Cl₅FMg₃ [P3m1], point defect Va_F⁰, 36-atom supercell, referenced to the pure elements; PBE+D3(BJ); ΔEf 6.34 eV